Computed values

formula, method, remark, Δ_rE for separately adsorbed species [eV]
"SiH₂OCH(CH₃)₂(a) → CH₃CH(CH₃)O(a) + SiH₂(a), Ti₅Si₃(0001), Si/Ti termination", RPBE//rev-vdW-DF2, not checked against measurements; the program warned about an electronic state, -0.47